Calculated properties

With PET-OMAD-S (machine-learned potential), we obtain for orthorhombic ordered Hf₁.₅Zr₁.₅AlN in Amm2 a formation energy of -1.06 eV/atom.